Compound; Symmetry; Case; Method; Median mean free path Λ of thermal energy carriers [nm]; Median speed of heat-carrying phonons [km s⁻¹]; Thermal-conductivity-weighted median phonon lifetime [ps]
KPrS2; No. 166; 300 K; r²SCAN+rVV10; 22; 2.3; 9.5
SrRuO4; No. 88; 300 K; r2SCAN; 6.6; 2.2; 2.8
Ba2MnZrSe5; No. 36; 600 K; r²SCAN+rVV10; 9.1; 1.7; 4.9
KPtIO6; No. 149; 300 K; r2SCAN; 31; 2.8; 14
LiFeO2; Pna21; at 300 K; r²SCAN+U; 83; 3.2; 24
AlSb; P42/mnm; at 600 K; r²SCAN+rVV10; 41; 2.1; 16
InIrSe3; No. 12; 600 K; r2SCAN; 59; 2.1; 26
Zn2InPN4; No. 31; 300 K; r2SCAN; 370; 3.5; 80
SrGeS2; No. 26; 300 K; r2SCAN; 17; 2.4; 6.3
Li6MoN4; P42/nmc; at 300 K; r2SCAN; 42; 4.7; 8.6
CaSnO3; No. 63; 300 K; r2SCAN; 25; 3.5; 6.1
LaVO4; P4/nbm; at 300 K; r2SCAN; 19; 2.9; 5.9
Y3RuO6; No. 148; 600 K; r2SCAN; 28; 3.6; 6.6
Sr6CoRu2O12; No. 12; 300 K; r²SCAN+U; 26; 3.1; 8.5
SrHfGeO5; No. 15; 600 K; r2SCAN; 2.3; 2.4; 1.1
Cd2Sn2Sb3As; C2; at 600 K; r²SCAN+rVV10; 61; 1.9; 33